First-principles data

RPBE on r2SCAN geometries predicts that substitutional indium on an tungsten site in a-WSi2 (mean over sites) (remark: not checked against measurements; a learned potential made the glass; some hops differ from the host atom's; only 1 site gave a value; sites were chosen for an easy hop of the host's atom) has an activation energy of the vacancy hop relative to that of W itself (difference in barriers minus vacancy binding) of -2.23 eV.

PBEsol on r2SCAN geometries predicts that substitutional silver on an tungsten site in a-W2N (mean over sites) (remark: not checked against measurements; a learned potential made the glass; only 1 site gave a value; sites were chosen for an easy hop of the host's atom) has an activation energy of the vacancy hop relative to that of W itself (difference in barriers minus vacancy binding) of -1.33 eV.